Li$_2$Nb$_7$O$_{11}$ (P$\bar{3}$m1) by DFT-r2SCAN → net magnetization 0.00 Bohr magnetons per atom
RbNaNi$_2$Rh$_2$AlSi$_3$ (P4mm) by r2SCAN+rVV10 → net magnetization 0.00 Bohr magnetons per atom
Cu$_{19}$O$_{10}$ (P2/m) by r2SCAN+U+rVV10 → net magnetization 0.00 Bohr magnetons per atom
Cu$_2$NiMn$_3$O$_8$ (Cm) by r2SCAN+U (remark: the magnetic order is undecided) → net magnetization 0.64 Bohr magnetons per atom; vs expt.: CuNi0.5Mn1.5O4 (alloy, spinel): saturation moment per atom 0.45 μB (4.2 K)
Ti$_{11}$Mo$_5$N$_{15}$ (P4mm) by DFT-PBEsol → net magnetization 0.00 Bohr magnetons per atom
thiospinel NiRh$_2$S$_4$ by DFT-r2SCAN (remark: the magnetic order is undecided) → net magnetization 0.00 Bohr magnetons per atom
NaCuAl$_2$S$_4$ (Pc) by DFT-r2SCAN → net magnetization 0.00 Bohr magnetons per atom
FeNi$_6$Al (Fm$\bar{3}$m) by DFT-r2SCAN → net magnetization 0.80 Bohr magnetons per atom
Cr$_5$B$_6$ (Cmmm) by DFT-r2SCAN → net magnetization 0.00 Bohr magnetons per atom
K$_4$Sc$_{14}$S$_{21}$ (C2/m) by DFT-r2SCAN → net magnetization 0.00 Bohr magnetons per atom
Ba$_2$NdReO$_6$ (C2/m) by DFT-r2SCAN (remark: 4f moments left out) → net magnetization 0.00 Bohr magnetons per atom
CaCoAs2O7 (P21/c) by r2SCAN+U → net magnetization 0.00 Bohr magnetons per atom